compound & symmetry & method & reflectance at a wavelength of 450 nm [%] & reflectance at a wavelength of 550 nm [%] & reflectance at a wavelength of 633 nm [%] & reflectance at a wavelength of 650 nm [%] \\
\hline
SrMgBi$_2$ & P4/nmm & r2SCAN+rVV10 & 45 & 32 & 26 & 25 \\
BaPd$_2$InGa & P4/nmm & r²SCAN & 44 & 65 & 69 & 68 \\
Mg4Zn2In & R-3m & r²SCAN & 78 & 83 & 81 & 81 \\
G-phase Hf$_6$Ni$_{16}$Si$_7$ & - & r²SCAN & 51 & 55 & 55 & 53 \\
NdRu4B4 & I41/acd & r²SCAN & 53 & 56 & 57 & 57 \\
YPd$_3$Zn$_2$ & P6/mmm & r²SCAN & 61 & 61 & 58 & 59 \\
Gd$_3$Zn$_{11}$ & Immm & r²SCAN & 56 & 59 & 60 & 60 \\
Ba$_2$MgAu$_3$As$_4$ & P-4m2 & r²SCAN & 39 & 38 & 39 & 40 \\
IrS$_2$SeY$_4$ & P2/m, #10 & r²SCAN & 35 & 28 & 20 & 20 \\
YbAl$_2$Si$_2$O$_8$ & P-3c1 & r²SCAN & 9 & 7 & 7 & 7 \\
Sc$_3$Rh$_2$Au & P4/mmm & r²SCAN & 29 & 41 & 56 & 59 \\
HfNi$_6$Ga & P4/mmm & r²SCAN & 57 & 63 & 67 & 67 \\
SrPd$_4$Ga$_2$Al & R-3m & r²SCAN & 47 & 62 & 73 & 74 \\
Pd3AuO6 & Cmmm & r²SCAN & 42 & 44 & 43 & 44 \\
La$_2$AgZn & Pmm2 & r²SCAN & 55 & 61 & 62 & 62 \\
Sc$_2$CoAuC & P4/mmm & r²SCAN & 47 & 43 & 41 & 41 \\
Nb$_5$Si$_3$B & P6$_3$/mcm & r²SCAN & 48 & 54 & 55 & 55 \\
B1 yttrium antimonide & - & r2SCAN+rVV10 & 38 & 39 & 39 & 40 \\
EuZnSi & P6$_3$/mmc & r²SCAN & 36 & 42 & 45 & 46 \\
TaRh3Zn2 & Cmmm & r²SCAN & 49 & 47 & 49 & 49 \\
Ti$_5$PdPt$_2$ & P-4m2 & r²SCAN & 51 & 52 & 59 & 59 \\
ScFeRu2C & P4/mmm & r²SCAN & 48 & 53 & 51 & 52 \\
BaPdZnSn$_2$ & I-4m2 & r²SCAN & 53 & 56 & 48 & 47 \\
V$_4$AlC$_2$P & P-6m2 & r²SCAN & 47 & 51 & 51 & 52 \\
WPd$_{12}$ & Im-3 & r²SCAN & 61 & 59 & 60 & 60 \\
Hf$_3$Zr$_3$AlSb$_2$ & P-62m & r²SCAN & 43 & 50 & 59 & 59 \\
Sc$_3$IrC$_4$ & C2/m & r²SCAN & 41 & 42 & 40 & 40 \\
Sc$_2$GeN & R-3m & r²SCAN & 52 & 54 & 52 & 52 \\
MgAu$_8$ & I4/mmm & r²SCAN & 42 & 66 & 86 & 87 \\
Ca6Ni2Au & Immm & r²SCAN & 55 & 55 & 60 & 62 \\
Y$_8$Ge$_3$SeS$_4$ & R-3m & r²SCAN & 31 & 32 & 34 & 34 \\
Ta$_2$Nb$_5$Ni$_6$ & R-3m & r²SCAN & 58 & 59 & 59 & 60 \\